Computed values

PtMg4Sr (Pmma) was studied in r2SCAN, where its plasma frequency equals 4.33 eV, its rms Fermi velocity equals 5.73 ×10⁵ m/s, its resistivity times mean free path equals 16.3 ×10⁻¹⁶ Ω m², its lowest plasma frequency equals 3.47 eV, its highest plasma frequency equals 4.80 eV and its resistivity times mean free path along best axis equals 13.9 ×10⁻¹⁶ Ω m². InCa2Si (Amm2) was studied in r2SCAN, where its plasma frequency equals 2.60 eV, its rms Fermi velocity equals 5.47 ×10⁵ m/s, its resistivity times mean free path equals 41.2 ×10⁻¹⁶ Ω m², its lowest plasma frequency equals 1.20 eV, its highest plasma frequency equals 4.05 eV and its resistivity times mean free path along best axis equals 17.5 ×10⁻¹⁶ Ω m². Within r2SCAN, Sc6Ag5Zn (Immm) is found to have a plasma frequency of 4.45 eV, a rms Fermi velocity of 4.70 ×10⁵ m/s, a resistivity times mean free path of 12.1 ×10⁻¹⁶ Ω m², a lowest plasma frequency of 4.33 eV, a highest plasma frequency of 4.52 eV and a resistivity times mean free path along best axis of 11.9 ×10⁻¹⁶ Ω m². Ba5Al2Sn5 (C2/m) was studied in r2SCAN, where its plasma frequency equals 2.39 eV, its rms Fermi velocity equals 4.55 ×10⁵ m/s, its resistivity times mean free path equals 41.9 ×10⁻¹⁶ Ω m², its lowest plasma frequency equals 1.19 eV, its highest plasma frequency equals 3.74 eV and its resistivity times mean free path along best axis equals 18.7 ×10⁻¹⁶ Ω m². Within r2SCAN, Hf3Ti2Cu3 (Immm) is found to have a plasma frequency of 2.30 eV, a rms Fermi velocity of 1.88 ×10⁵ m/s, a resistivity times mean free path of 19.5 ×10⁻¹⁶ Ω m², a lowest plasma frequency of 2.02 eV, a highest plasma frequency of 2.57 eV and a resistivity times mean free path along best axis of 17.0 ×10⁻¹⁶ Ω m². BiNi3La3 (P6_3/m) was studied in r2SCAN, where its plasma frequency equals 2.54 eV, its rms Fermi velocity equals 3.51 ×10⁵ m/s, its resistivity times mean free path equals 28.1 ×10⁻¹⁶ Ω m², its lowest plasma frequency equals 1.49 eV, its highest plasma frequency equals 3.86 eV and its resistivity times mean free path along best axis equals 12.6 ×10⁻¹⁶ Ω m². MgZn3Al12 (P4/mmm) was studied in r2SCAN, where its plasma frequency equals 9.85 eV, its rms Fermi velocity equals 13.0 ×10⁵ m/s, its resistivity times mean free path equals 6.95 ×10⁻¹⁶ Ω m², its lowest plasma frequency equals 9.22 eV, its highest plasma frequency equals 10.14 eV and its resistivity times mean free path along best axis equals 6.58 ×10⁻¹⁶ Ω m². GaIn2Pd2Ba (P4/mmm) was studied in r2SCAN, where its plasma frequency equals 4.15 eV, its rms Fermi velocity equals 6.68 ×10⁵ m/s, its resistivity times mean free path equals 20.7 ×10⁻¹⁶ Ω m², its lowest plasma frequency equals 2.67 eV, its highest plasma frequency equals 4.72 eV and its resistivity times mean free path along best axis equals 15.9 ×10⁻¹⁶ Ω m². Within r2SCAN, Ni4LaSrSi2 (P-6m2) is found to have a plasma frequency of 5.17 eV, a rms Fermi velocity of 5.64 ×10⁵ m/s, a resistivity times mean free path of 11.1 ×10⁻¹⁶ Ω m², a lowest plasma frequency of 2.03 eV, a highest plasma frequency of 6.17 eV and a resistivity times mean free path along best axis of 7.92 ×10⁻¹⁶ Ω m². Within r2SCAN, dimanganese nitride (C2/m) is found to have a plasma frequency of 2.23 eV, a rms Fermi velocity of 2.57 ×10⁵ m/s, a resistivity times mean free path of 28.1 ×10⁻¹⁶ Ω m², a lowest plasma frequency of 1.85 eV, a highest plasma frequency of 2.46 eV and a resistivity times mean free path along best axis of 20.3 ×10⁻¹⁶ Ω m². LaRu2B2 (I4/mmm) was studied in r2SCAN, where its plasma frequency equals 3.62 eV, its rms Fermi velocity equals 4.42 ×10⁵ m/s, its resistivity times mean free path equals 17.2 ×10⁻¹⁶ Ω m², its lowest plasma frequency equals 2.29 eV, its highest plasma frequency equals 4.13 eV and its resistivity times mean free path along best axis equals 13.3 ×10⁻¹⁶ Ω m². Within r2SCAN, In2ZrMg (P4/mmm) is found to have a plasma frequency of 4.79 eV, a rms Fermi velocity of 7.97 ×10⁵ m/s, a resistivity times mean free path of 18.4 ×10⁻¹⁶ Ω m², a lowest plasma frequency of 4.72 eV, a highest plasma frequency of 4.93 eV and a resistivity times mean free path along best axis of 18.2 ×10⁻¹⁶ Ω m². BaAu2Si2 (I4/mmm) was studied in r2SCAN, where its plasma frequency equals 5.56 eV, its rms Fermi velocity equals 8.35 ×10⁵ m/s, its resistivity times mean free path equals 13.6 ×10⁻¹⁶ Ω m², its lowest plasma frequency equals 5.27 eV, its highest plasma frequency equals 6.11 eV and its resistivity times mean free path along best axis equals 11.6 ×10⁻¹⁶ Ω m². Within r2SCAN, RuV8Nb3 (R3m) is found to have a plasma frequency of 3.46 eV, a rms Fermi velocity of 3.48 ×10⁵ m/s and a resistivity times mean free path of 15.5 ×10⁻¹⁶ Ω m². Bi3In4Mg (P-1) was studied in r2SCAN+rVV10, where its plasma frequency equals 4.18 eV, its rms Fermi velocity equals 7.39 ×10⁵ m/s, its resistivity times mean free path equals 22.3 ×10⁻¹⁶ Ω m², its lowest plasma frequency equals 2.93 eV, its highest plasma frequency equals 5.62 eV and its resistivity times mean free path along best axis equals 13.6 ×10⁻¹⁶ Ω m². ZnSn2Bi (R3m) was studied in r2SCAN+rVV10, where its plasma frequency equals 6.68 eV, its rms Fermi velocity equals 10.5 ×10⁵ m/s, its resistivity times mean free path equals 12.4 ×10⁻¹⁶ Ω m², its lowest plasma frequency equals 5.97 eV, its highest plasma frequency equals 7.92 eV and its resistivity times mean free path along best axis equals 8.90 ×10⁻¹⁶ Ω m². Pt2Sr3Ge2 (Immm) was studied in r2SCAN, where its plasma frequency equals 2.71 eV, its rms Fermi velocity equals 3.21 ×10⁵ m/s, its resistivity times mean free path equals 25.1 ×10⁻¹⁶ Ω m², its lowest plasma frequency equals 1.61 eV, its highest plasma frequency equals 3.73 eV and its resistivity times mean free path along best axis equals 15.5 ×10⁻¹⁶ Ω m². Within r2SCAN, dicobalt boride (I4/mcm) is found to have a plasma frequency of 4.23 eV, a rms Fermi velocity of 3.80 ×10⁵ m/s, a resistivity times mean free path of 12.6 ×10⁻¹⁶ Ω m², a lowest plasma frequency of 3.87 eV, a highest plasma frequency of 4.39 eV and a resistivity times mean free path along best axis of 11.3 ×10⁻¹⁶ Ω m². Within r2SCAN, In2ZnHf (P4/mmm) is found to have a plasma frequency of 5.59 eV, a rms Fermi velocity of 9.41 ×10⁵ m/s, a resistivity times mean free path of 16.0 ×10⁻¹⁶ Ω m², a lowest plasma frequency of 5.58 eV, a highest plasma frequency of 5.62 eV and a resistivity times mean free path along best axis of 15.9 ×10⁻¹⁶ Ω m². Within r2SCAN, Sn4In4Ag (I-42m) is found to have a plasma frequency of 6.38 eV, a rms Fermi velocity of 9.27 ×10⁵ m/s, a resistivity times mean free path of 11.9 ×10⁻¹⁶ Ω m², a lowest plasma frequency of 6.21 eV, a highest plasma frequency of 6.46 eV and a resistivity times mean free path along best axis of 11.6 ×10⁻¹⁶ Ω m². Mo14VZr (Cmmm) was studied in r2SCAN, where its plasma frequency equals 6.90 eV, its rms Fermi velocity equals 7.49 ×10⁵ m/s, its resistivity times mean free path equals 8.33 ×10⁻¹⁶ Ω m², its lowest plasma frequency equals 6.32 eV, its highest plasma frequency equals 7.23 eV and its resistivity times mean free path along best axis equals 7.64 ×10⁻¹⁶ Ω m². Sc5S6 (C2/m) was studied in r2SCAN, where its plasma frequency equals 4.19 eV, its rms Fermi velocity equals 5.52 ×10⁵ m/s, its resistivity times mean free path equals 16.1 ×10⁻¹⁶ Ω m², its lowest plasma frequency equals 3.75 eV, its highest plasma frequency equals 4.73 eV and its resistivity times mean free path along best axis equals 13.0 ×10⁻¹⁶ Ω m². Within r2SCAN, Pt3Mg2Ge2 (R3m) is found to have a plasma frequency of 4.22 eV, a rms Fermi velocity of 4.14 ×10⁵ m/s, a resistivity times mean free path of 13.9 ×10⁻¹⁶ Ω m², a lowest plasma frequency of 3.90 eV, a highest plasma frequency of 4.37 eV and a resistivity times mean free path along best axis of 13.7 ×10⁻¹⁶ Ω m². Within r2SCAN, Sn2AlAu2 (Cmc2_1) is found to have a plasma frequency of 3.75 eV, a rms Fermi velocity of 7.13 ×10⁵ m/s, a resistivity times mean free path of 26.1 ×10⁻¹⁶ Ω m², a lowest plasma frequency of 2.48 eV, a highest plasma frequency of 5.01 eV and a resistivity times mean free path along best axis of 15.3 ×10⁻¹⁶ Ω m².